When a surface Si atom (bonded to 3 Si, and to C of the adsorbate; 0.3 Å below the adsorbate-free surface's top heavy atom; one of 4 alike) beside intact adsorbed benzene on clean (100) surface of silicon with p(2×2) ordering of buckled dimers (coverage 0.85 per nm²) is calculated with HSE06 ΔSCF on r2SCAN+rVV10 geometries, the Si 2p3/2 core ionization energy (relative to the vacuum level of the surface with no adsorbate, calibrated using one experimental peak) is 104.30 eV and the Si 2p3/2 core-level shift with respect to the substrate line is 0.00 eV.